DFT results

We ran SevenNet-l3i5 (machine-learned potential) on kappa-Fe$_3$AlC (-2.25% biaxial strain in (110), no Poisson relaxation) and found that its elastic strain energy is 15.35 meV per atom and its mean in-plane stress (negative in compression) is -11.38 GPa.

When G-phase Ti$_6$Ni$_{16}$Ge$_7$ (+3.6% biaxial strain in (110), no Poisson relaxation) is calculated with PET-MAD-S 1.6 (machine-learned potential), the elastic strain energy is 37.40 meV per atom and the mean in-plane stress (negative in compression) is 12.39 GPa.

When ZrNb$_5$CN$_5$ (P4mm) ([001] axis strained uniaxially by +0.8%) is calculated with MACE-MPA-0 (machine-learned potential), the elastic strain energy is 0.727 meV per atom and the uniaxial stress (tension positive) is 2.496 GPa.

When intermetallic MnCoNi (P3m1) (+3% biaxial strain in (0001), no Poisson relaxation) is calculated with DFT (PBEsol) (remark: doubtful), the elastic strain energy is 32.97 meV per atom.

When Zn$_2$SnGeO$_6$ (C2/m) ([001] axis strained uniaxially by -2%) is calculated with PET-MAD-S 1.6 (machine-learned potential), the elastic strain energy is 3.848 meV per atom and the uniaxial stress (tension positive) is -5.520 GPa.

We ran CHGNet 0.3.0 (machine-learned potential) on SnGe2SiO8 (P-1) (+2% biaxial strain in the (001) plane) and found that its elastic strain energy is 7.319 meV per atom and its mean in-plane stress (negative in compression) is 5.672 GPa.

We ran MEAM (force field) on intermetallic MnFe$_2$ (P$\bar{3}$m1) (-4.5% biaxial strain in (0001), no Poisson relaxation) and found that its elastic strain energy is 65.32 meV per atom and its mean in-plane stress (negative in compression) is -22.05 GPa.

When ordered Ge$_{2.5}$Si$_{0.5}$N$_4$ (R$\bar{3}$m) ((0001) plane strained biaxially by +1%) is calculated with PBE+D3(BJ) (remark: doubtful: it includes the strain energy of another functional's geometry), the elastic strain energy is 0.115 meV per atom.

We ran Stillinger-Weber (force field) on Cd5ZnSSe5 (Pm) (+2.4% uniaxial strain along [010]) and found that its elastic strain energy is 3.923 meV per atom and its uniaxial stress (tension positive) is 1.988 GPa.

We ran PET-OMat-S (machine-learned potential) on ordered Mg$_{0.125}$Zn$_{0.875}$O (Pm) ([010] axis strained uniaxially by +0.8%) and found that its elastic strain energy is 0.315 meV per atom and its uniaxial stress (tension positive) is 0.983 GPa.

We ran MACE-MPA-0 (machine-learned potential) on cubic SrZrO$_3$ (Pm$\bar{3}$m) ((111) plane strained biaxially by +1%) and found that its elastic strain energy is 2.434 meV per atom and its mean in-plane stress (negative in compression) is 2.622 GPa.

We ran GFN1-xTB (tight binding) on ordered In$_{0.5}$Ga$_{0.5}$P (P3m1) ((0001) plane strained biaxially by -1.2%) and found that its elastic strain energy is 3.161 meV per atom and its mean in-plane stress (negative in compression) is -1.773 GPa.

When ordered Ge$_{0.75}$Si$_{0.25}$ (P$\bar{6}$m2) ([0001] axis strained uniaxially by +2%) is calculated with GFN1-xTB (tight binding), the elastic strain energy is 3.499 meV per atom and the uniaxial stress (tension positive) is 2.309 GPa.

When 10H-ZnS (P63mc) (+1.2% uniaxial strain along [0001]) is calculated with DFT (PBE), the elastic strain energy is 1.020 meV per atom and the uniaxial stress (tension positive) is 1.362 GPa.

We ran PET-OMAD-S (machine-learned potential) on hafnium zirconium titanium nitride (HfZrTiN$_3$) (P3m1) (+3% biaxial strain in (0001), no Poisson relaxation) and found that its elastic strain energy is 31.69 meV per atom and its mean in-plane stress (negative in compression) is 14.74 GPa.

When GaInPSb (R3m) ([0001] axis strained uniaxially by -0.8%) is calculated with LAK, the elastic strain energy is 0.667 meV per atom and the uniaxial stress (tension positive) is -0.932 GPa.

We ran GFN1-xTB (tight binding) on Al2PAs (P3m1) (+1% uniaxial strain along [0001]) and found that its elastic strain energy is 0.742 meV per atom and its uniaxial stress (tension positive) is 1.091 GPa.

We ran MACE-MPA-0+D3(BJ) (machine-learned potential) on ordered Sc$_{0.5}$Al$_{0.5}$N (C2/m) (sheared by +4.5% between the [010] and [100] axes) and found that its elastic strain energy is 7.444 meV per atom and its shear stress τ is 5.424 GPa.

We ran DFT (PBEsol) on potassium sulfide (K$_2$S$_3$) (Cmc2$_1$) (+3% biaxial strain in (001), no Poisson relaxation) and found that its elastic strain energy is 6.487 meV per atom and its mean in-plane stress (negative in compression) is 1.217 GPa.

We ran DFT (PBEsol) on palladium nickel silicide (PdNiSi) (P$\bar{6}$2m) ([0001] axis strained by +4.5%, remaining dimensions unchanged) (remark: doubtful) and found that its elastic strain energy is 16.98 meV per atom.

When tungsten titanium oxide (WTiO$_4$) (Imm2) ((001) plane strained biaxially by +3.6%) is calculated with DFT (PBEsol) (remark: doubtful), the elastic strain energy is 25.02 meV per atom.

When sulvanite-type Cu3TaSe4 (P-43m) (+0.8% uniaxial strain along [111]) is calculated with PET-OMat-S (machine-learned potential), the elastic strain energy is 0.181 meV per atom and the uniaxial stress (tension positive) is 0.315 GPa.

When ordered W$_{0.75}$Mo$_{0.25}$O$_3$ (P4) ([001] axis strained uniaxially by -1%) is calculated with DFT (PBE), the elastic strain energy is 0.430 meV per atom and the uniaxial stress (tension positive) is -0.943 GPa.

When Si2CGe (P-4m2) (+1% biaxial strain in the (001) plane) is calculated with PET-OMAD-S (machine-learned potential), the elastic strain energy is 1.756 meV per atom and the mean in-plane stress (negative in compression) is 1.833 GPa.